{"compound": "LiAlO₂", "space_group": "Cmmm", "method": "HSE06@PBE", "calculated smallest direct gap [eV]": 5.742}
{"compound": "Sr₂ZrSnO₆", "space_group": "I4/m", "method": "GGA-PBEsol", "remark": "without LO-TO splitting", "top optical phonon [cm-1]": 778}